With r2SCAN+rVV10, we obtain for HCl-adsorbed a-InGaZnO₄ (3.4 HCl/nm², initially bare surface) (1.16 nm² cell) (remark: a rebuilt layer, which a real surface needn't reach; from a provisional projection; one patch of a glass that a learned potential made) an initial-state average ICOHP of the back bonds to O left unbroken, for surface In that gains 1 added Cl neighbours of -4.43 eV and a final-state average ICOHP of the unbroken back bonds to O of surface In atoms having 1 added Cl neighbors of -3.67 eV.